Computed values

r2SCAN meta-GGA predicts that Li at the Σ5 (210)/[001] symmetric tilt GB in body-centred cubic Mo (substituting on the most compressed Mo site, one solute atom per 0.89 nm²) (remark: this method missed its lab check) has a segregation energy from a substitutional site in bulk Mo (negative if bound) of -0.41 eV.